Calculated properties

| crystal | symmetry | case | method | isotropic ¹³C hyperfine coupling constant [MHz] | dipolar part of the ¹³C hyperfine interaction, (A∥ − A$_{iso}$)/2 [MHz] | spin-up minus spin-down electron count in the atom's Voronoi cell [electrons] |
|---|---|---|---|---|---|---|
| 4H-SiC | P63mc | Cr on Si's site, 4H polytype, charge +1, spin 1/2, on the hexagonal site of Si, about C1 symmetry, nucleus: C with 1 Cr at 1.89 Å and 3 Si at 1.90 to 1.92 Å, 1.89 Å from the atom with the most spin, mean of 3 alike | PBEsol on HSE06 geometries | -17.8 | 1.52 | -0.021 |